Computed values

According to r²SCAN, a neutral vacancy on the gallium sublattice (site 5 of 8) in Ga8PAs4Sb3 (R3m, #160) (48-atom cell, from the pure elements) has a defect formation energy of 1.63 eV. According to HSE, a neutral vacancy on the tungsten sublattice (next to 4 Mo and 4 W) in MoW2 (Cmmm, #65) (24-atom cell) has a density of states within about 0.4 eV of the Fermi level of 0.448 states/eV per atom. At the r²SCAN+D3(BJ) level, a sheet of HfVSnS6 (Cm) (1 layer) shows an ionization energy of 6.44 eV. At the DFT-LDA level, Al8P5As3 (Cm, #8) (remark: doubtful: it includes the strain energy of another functional's geometry) shows an energy of formation of -0.57 eV/atom. According to r²SCAN, AgCu3Ti4Zr4 (I4mm, #107) (remark: doubtful: the cell and its end members may not have kept one structure) has an energy of mixing from ZrTiAg and ZrTiCu in the P4/nmm structure of 11.19 meV/atom. At the HSE level, CaK8Se9 (Cm, #8) (middle pair) shows a calculated widest gap near the Fermi level of 1.034 eV and a calculated gap between filled and empty levels of 1.034 eV. According to GGA-PBEsol, the (101) surface plane of AuIr2Si2 (I4/mmm, #139) (3.5 Å film) (remark: doubtful) has a work function of 4.57 eV. According to r²SCAN, substitutional phosphorus on the oxygen site (site 1 of 3) in hexagonal perovskite Ta4Ba5O15 (1 in 15) (remark: doubtful) has a net spin moment of the cell of 0.375 μB and a largest spin moment on one atom of 0.186 μB. At the bond-order (force field) level, Cd3ZnTe4 (Pmc21) (remark: without LO-TO splitting) shows a top optical phonon of 230 cm-1. At the GGA-PBEsol level, NiCoIn2Sb2 (R3m, #160) shows a density of states within about 0.2 eV of the Fermi level of 0.359 states/eV per atom, a shear modulus (Hill average) of 43.24 GPa, a Young's modulus (Hill average) of 113.6 GPa, an elastic constant C11 of 156.8 GPa, an elastic constant C12 of 72.03 GPa and an elastic constant C13 of 76.17 GPa. At the HISS level, the (100) surface plane of RuTi2B2 (P4/mbm, #127) (8.7 Å film) shows a calculated band gap of 0.00 eV. At the PET-OMAD-S (machine-learned potential) level, substitutional palladium on the molybdenum site in A15 IrMo3 (1 in 24) shows a substitution energy of 0.52 eV. According to r²SCAN, a neutral vacancy on the carbon sublattice (site 1 of 4) in TiHf6C7 (R-3m, #166) (42-atom cell) has a density of states within about 0.4 eV of the Fermi level of 0.154 states/eV per atom. At the HSE level, substitutional selenium on the bromine site (3-fold site) in KBr2Cl (Cm, #8) (1 in 16) (remark: doubtful: it relaxed to a cell whose proportions differ from the given one's by over 8%) shows a calculated widest gap near the Fermi level of 1.589 eV, a calculated gap between filled and empty levels of 1.589 eV, a net spin moment of the cell of 1 μB and a largest spin moment on one atom of 0.460 μB. According to GGA-PBEsol, the (11-20) surface plane of MoAs (molybdenum monoarsenide) (P-6m2, #187) (10.0 Å film) has a surface energy of 2.11 J/m2. According to r²SCAN+D3(BJ), the (100) surface plane of AuAsO4 (I-4, #82) (9.0 Å film) has an ionization energy of 8.26 eV. At the r²SCAN-L level, a neutral O interstitial in AgF3 (Im-3) (32-atom cell) shows a density of states within about 0.4 eV of the Fermi level of 0.312 states/eV per atom. At the HSE level, substitutional silver on the indium site in fluorite-type In2Au (1 in 16) (remark: doubtful) shows a substitution energy of 0.47 eV. At the HISS+SOC level, BaAgBi (P4/nmm) (remark: doubtful: the gap is so narrow that the bands may be crossed or inverted) shows a calculated smallest direct gap of 0.065 eV. According to PBE0, substitutional bismuth on the antimony site in Sn2Sb2Te5 (P-3m1, #164) (1 in 8) has a calculated widest gap near the Fermi level of 1.017 eV and a calculated gap between filled and empty levels of 1.017 eV. According to r²SCAN, substitutional silicon on the gallium site in GaNa3I4 (I4/mmm, #139) (1 in 4) (remark: doubtful) has a net spin moment of the cell of 0.333 μB and a largest spin moment on one atom of 0.183 μB. According to TPSS, a 2D sheet of In2S3 (indium sulfide) (Cm, #8) (2 layers) has a mean electron mass of 0.40 m_e. At the GGA-PBEsol level, the (101) surface plane of W6Ta (I4/mmm, #139) (9.4 Å film) shows a surface energy of 4.23 J/m2. At the HSE level, the (100) surface plane of AgMgBa (I4/mmm, #139) (11.8 Å film) (remark: doubtful: it includes the strain energy of another functional's geometry) shows a surface energy of 0.51 J/m2. According to GGA-PBEsol, Pd13Rh2 (P-1, #2) has a lowest optical phonon at the zone centre (negative if imaginary) of 90.39 cm⁻¹. At the r²SCAN+SOC level, neutral antisite gold on the rhodium sublattice in Au2RhY (I4/mmm, #139) (36-atom cell) shows a density of states within about 0.4 eV of the Fermi level of 0.284 states/eV per atom. According to HSE, a neutral vacancy on the cadmium sublattice (site 1 of 2) in Cd2PbSe3 (C2/c, #15) (36-atom cell) has a calculated widest gap near the Fermi level of 0.557 eV and a calculated gap between filled and empty levels of 0.000 eV. At the optB88-vdW level, Ru2Al3Ga (C2) (remark: doubtful: it includes the strain energy of another functional's geometry) shows an energy of formation of -0.61 eV/atom. At the r²SCAN level, a neutral Ba vacancy (site 1 of 2) in Ba3Fe2InO9 (P-3m1) (30-atom cell) shows a density of states within about 0.4 eV of the Fermi level of 0.249 states/eV per atom, a net spin moment of the cell of 14.72 μB and a largest spin moment on one atom of 3.004 μB. According to GGA-PBEsol, a neutral Np vacancy in NpCuPO (P4/nmm) (32-atom cell, from the pure elements) has a defect formation energy of 4.22 eV. At the PBEsol+SOC level, Pt9Fe2Sc (P4/mmm, #123) (remark: not the ground state) shows a density of states within about 0.4 eV of the Fermi level of 0.965 states/eV per atom, a largest spin moment on one atom of 3.257 μB and a largest orbital moment on one atom, in size of 0.069 μB. According to GGA-PBEsol, substitutional aluminum on the magnesium site in Zn4MgS4Se (Imm2, #44) (1 in 5) has a substitution energy of 2.13 eV.